DFT results

- diamond cubic silicon, (B_Si + Fe_i) complex, charge 0, spin 3/2, about C3v symmetry, nucleus: Si with 1 B at 2.13 Å, 3 Si at 2.37 to 2.47 Å and 1 Fe at 2.56 Å, 2.56 Å from the atom with the most spin, mean of 3 alike: PBEsol on HSE06 geometries (remark: the isotropic part lacks core polarization) isotropic ²⁹Si hyperfine coupling a -2.76 MHz, axial ²⁹Si hyperfine coupling b (A∥ = a + 2b) -1.42 MHz
- 4H-silicon carbide, (F_C + P_Si) complex, 4H polytype, charge +1, spin 1/2, on the hexagonal site of Si and the quasi-cubic site of C, about C1 symmetry, nucleus: Si with 4 C at 1.88 to 1.89 Å, 2.94 Å from the atom with the most spin: PBEsol on HSE06 geometries (remark: the isotropic part lacks core polarization) isotropic ²⁹Si hyperfine coupling a -33.2 MHz, axial ²⁹Si hyperfine coupling b (A∥ = a + 2b) -2.15 MHz